Simulation summary

- cesium hexachloroselenate(IV) (Cs$_2$SeCl$_6$) (Fm$\bar{3}$m): r²SCAN unit-cell parameter a 10.40 angstrom; vs experiment: a = 10.28 Å (K2PtCl6 type (J1_1))
- KBe$_2$BO$_3$F$_2$ (R32): r²SCAN unit-cell parameter a 4.430 angstrom, cell length c 18.42 angstrom; vs experiment: a = 4.427, c = 18.744 Å
- MgYZn (P-62m): r²SCAN unit-cell parameter a 7.516 angstrom, cell length c 4.155 angstrom, mass density 4.377 g/cm3, mean nearest-neighbour distance 2.902 angstrom, average nearest-neighbor distance around Mg (CN = 12) 3.163 angstrom
- In5Ga2P4As3 (Cm), Cd substituting for In (site 5 of 5), 1 in 10: r²SCAN unit-cell parameter a 18.18 angstrom, cell parameter along the b axis 4.101 angstrom, cell length c 10.18 angstrom, ⟨d⟩ from the doped site to its 4 NNs 2.580 angstrom, volume change per atom -0.257 %
- wurtzite-stannite CZSiS, Cd on the Si site, sublattice concentration 1/4: r²SCAN unit-cell parameter a 7.376 angstrom, cell parameter along the b axis 6.474 angstrom, cell length c 6.180 angstrom, ⟨d⟩ from the doped site to its 4 NNs 2.474 angstrom, volume change per atom 2.950 %
- MnAl2Si (P63/mmc), Sn substituting for Al, 1 in 16: r²SCAN unit-cell parameter a 3.988 angstrom, cell length c 7.997 angstrom, ⟨d⟩ from the doped site to its 11 NNs 2.747 angstrom, volume change per atom 1.571 %
- Hf$_2$ZrCo$_9$ (C2/m): GGA-PBEsol unit-cell parameter a 8.205 angstrom, cell parameter along the b axis 4.737 angstrom, cell length c 8.254 angstrom
- AgZn$_2$InS$_4$ (I$\bar{4}$2m): r²SCAN unit-cell parameter a 5.587 angstrom, cell length c 11.24 angstrom
- HfTi$_2$In (P4/mmm): r²SCAN unit-cell parameter a 4.266 angstrom, cell length c 4.207 angstrom
- ordered HfS$_{1.2}$Te$_{0.8}$ (P3m1): r²SCAN+D3(BJ) unit-cell parameter a 3.749 angstrom, cell length c 31.37 angstrom
- MoRh$_2$ (P2$_1$/m): r²SCAN unit-cell parameter a 2.744 angstrom, cell parameter along the b axis 4.363 angstrom, cell length c 7.236 angstrom, mass density 11.79 g/cm3, mean nearest-neighbour distance 2.690 angstrom, average nearest-neighbor distance around Mo (CN = 12) 2.716 angstrom
- SnGe$_2$ (C2/m): r²SCAN unit-cell parameter a 18.43 angstrom, cell parameter along the b axis 4.230 angstrom, cell length c 8.460 angstrom, mass density 5.463 g/cm3, mean nearest-neighbour distance 2.528 angstrom, conventional unit cell angle β 103.3 deg
- 4H-carborundum, Ag on the Si site (site 1 of 2), sublattice concentration 1/16: r²SCAN unit-cell parameter a 3.096 angstrom, cell length c 10.21 angstrom, ⟨d⟩ from the doped site to its 4 NNs 2.136 angstrom, volume change per atom 2.604 %
- In3AsSb2 (P1), Ga substituting for In (next to 3 As, 2 In and 1 Sb), 1 in 18: GGA-PBEsol unit-cell parameter a 4.309 angstrom, cell parameter along the b axis 4.319 angstrom, cell length c 8.503 angstrom, ⟨d⟩ from the doped site to its 6 NNs 2.839 angstrom, volume change per atom -0.250 %
- Cs$_2$Fe$_2$TeI$_7$ (P1), dopants on nearby sites: GGA-PBEsol (remark: not the ground state) unit-cell parameter a 7.274 angstrom, cell parameter along the b axis 8.094 angstrom, cell length c 18.15 angstrom, shortest Te···Te pair distance d$_{min}$ 2.741 angstrom
- bismuth sulphide (Bi$_2$S$_3$) (P$\bar{1}$), Mg on the Bi site (site 2 of 3), sublattice concentration 1/12: r²SCAN unit-cell parameter a 4.002 angstrom, cell parameter along the b axis 8.971 angstrom, cell length c 11.16 angstrom, ⟨d⟩ from the doped site to its 6 NNs 2.694 angstrom, volume change per atom -2.473 %